crystal & space group & case & method & remark & result \\
\hline
HgZnSTe & P2 & As substituting for Te (next to 1 Hg and 3 Zn), 1 in 6 & MACE-MPA-0+D3(BJ) (machine-learned potential) & - & substitutional energy 0.80 eV \\
Mg2LaPd & Cmcm & - & DFT-r2SCAN & - & Debye temperature from elastic wave velocities 255.4 K \\
Ga5N3Se2S & Pmm2 & - & DFT-PBEsol & - & formation energy referenced to the Pmm2 phases of Ga5N3Se3 and Ga5N3S3 15.68 meV per atom \\
CuTe2Se2 & P-1 & Se(Te)⁰, calculated in a cell of 30 atoms & DFT-PBEsol & - & average nearest-neighbor outward relaxation at the defect site -0.039 Å; greatest distance moved by any host atom 0.168 Å \\
ordered Sr0.5Ca1.5Zn & P4mm & v(Ca)⁰ (13-fold site), 24-atom cell, chemical potentials of the pure elements & DFT-HSE06 & doubtful: it includes the strain energy of another functional's geometry & ΔEf 1.48 eV \\
ZnVAlO4 & Imma & Mg(V), 1 out of 4 & DFT-r2SCAN & - & mean density of states in a window of roughly ±0.4 eV centred on EF 0.189 states/eV per atom; DOS spin polarization near EF 100 %; total spin magnetic moment of the cell 5 Bohr magnetons; largest on-site spin moment 1.599 Bohr magnetons \\
CoPdZn6 & P4/mmm & Au substituting for Pd, 1 in 4 & DFT-r2SCAN & - & length of lattice vector a 3.744 Å; c 7.572 Å; average bond length at the dopant site (12 nearest neighbors) 2.733 Å; change in cell volume per atom 0.942 % \\
LaTl2BiSe4 & P2/m & - & SOGGA11 & - & arithmetic mean of the Voigt and Reuss shear moduli 17.03 GPa; isotropic Young's modulus in the Voigt–Reuss–Hill (VRH) scheme 40.62 GPa; Poisson's ratio (Hill) 0.193; polycrystalline P-wave velocity 2.487 km/s; polycrystalline transverse sound velocity 1.535 km/s; Debye temperature from elastic wave velocities 160.8 K \\